{"compound": "LuScAl2O6", "space_group": "Pmn21", "method": "MPB, on r²SCAN with the gap of HSE06", "shortest wavelength with anomalous dispersion in a waveguide [nm]": 518}
{"compound": "LaYScAlO₆", "space_group": "P2₁", "method": "MPB, on r²SCAN with the gap of HSE06", "shortest wavelength with anomalous dispersion in a waveguide [nm]": 533}
{"compound": "CdGeS₂", "space_group": "R3̄m", "method": "MPB, on r²SCAN with the gap of HSE06", "remark": "the shortest wavelength that was tried", "shortest wavelength with anomalous dispersion in a waveguide [nm]": 1421}
{"compound": "AgAlP₂S₆", "space_group": "P3̄1c", "system": "gap: HSE06", "method": "MPB, on r²SCAN+rVV10 with the gap of HSE06", "shortest wavelength with anomalous dispersion in a waveguide [nm]": 658}
{"compound": "BeAl2SiS6", "space_group": "Cmc21", "method": "MPB, on r²SCAN with the gap of HSE06", "shortest wavelength with anomalous dispersion in a waveguide [nm]": 676}
{"compound": "Hf₂SnO₆", "space_group": "P4₂/mnm", "method": "MPB, on r²SCAN with the gap of HSE06", "shortest wavelength with anomalous dispersion in a waveguide [nm]": 545}
{"compound": "Hf₃Zr₄GeO₁₆", "space_group": "P4̄2m", "method": "MPB, on r²SCAN with the gap of HSE06", "shortest wavelength with anomalous dispersion in a waveguide [nm]": 506}
{"compound": "SrSn₂O₅", "space_group": "Cmcm", "method": "MPB, on r²SCAN with the gap of HSE06", "shortest wavelength with anomalous dispersion in a waveguide [nm]": 625}